Calculated properties

formula & symmetry & case & method & remark & result \\
\hline
YSc$_{3}$In$_{4}$N$_{8}$ & R3m & - & GGA-PBEsol & - & G$_{Hill}$ 118.6 GPa; Young's modulus E in the Hill approximation 294.4 GPa; elastic stiffness c11 362.9 GPa; elastic stiffness c12 109.4 GPa \\
VMn$_{3}$Te$_{8}$ & - & neutral vanadium antisite on the tellurium site (next to 3 Mn) in a sheet, 36-atom cell, from the pure elements & GGA-PBEsol & doubtful: the cells may be in different spin or electronic states, so their differences needn't come from the stated change & ΔE$_{f}$ 2.31 eV \\
La$_{2}$ScIr$_{4}$Sb$_{3}$ & C222 & point defect $\mathrm{Cu_{Ir}}$ (site 1 of 3), 1 in 12 & optB86b-vdW & - & electronic density of states near the Fermi level (within about 0.4 eV) 0.622 states/eV per atom \\
Sr3CaAu2Zn6 & Pm & - & PET-OMat-S (machine-learned potential) & - & bulk modulus B 32 GPa \\
(1 0 0) Fe$_{2}$Pt$_{3}$ surface & Fdd2 & 4.6 Å film & HSEsol & - & electronic density of states near the Fermi level (within about 0.2 eV) 0.385 states/eV per atom; near-E$_{F}$ spin polarization -16.65 %; highest spin moment of any atom 3.653 μB \\
Sr2Pd4Ge3Si & P-4m2 & neutral Ge-on-Pd antisite (site 2 of 3), 30-atom cell & HSE06 & - & electronic density of states near the Fermi level (within about 0.4 eV) 0.351 states/eV per atom \\
Mg$_{4}$Rh$_{2}$AuCu & R$\bar{3}$m & point defect $\mathrm{Rh_{Cu}}^{×}$, 32-atom cell, from the pure elements & PET-OMat-S (machine-learned potential) & - & ΔE$_{f}$ -0.96 eV \\
TiWSi & Pnma & point defect $\mathrm{V_{Si}}^{×}$, 24-atom cell & r2SCAN+SOC & - & electronic density of states near the Fermi level (within about 0.4 eV) 0.495 states/eV per atom \\
(1 0 0) Sr$_{2}$Pd$_{2}$Ga surface & Fdd2 & 10.1 Å film & PET-OMAD-S (machine-learned potential) & - & γ$_{surf}$ 0.82 J/m² \\
(0 1 0) K$_{2}$TlBr$_{3}$ surface & Immm & 13.1 Å film & GGA-PBEsol & - & VBM depth below vacuum 5.47 eV \\
(0 1 0) Ba$_{2}$Cu$_{2}$HfS$_{5}$ surface & C2/m & 3.9 Å film & r²SCAN & - & γ$_{surf}$ 0.47 J/m² \\
Ru$_{5}$PdGa$_{6}$ & Immm & - & r2SCAN+rVV10+SOC & - & electronic density of states near the Fermi level (within about 0.4 eV) 0.607 states/eV per atom \\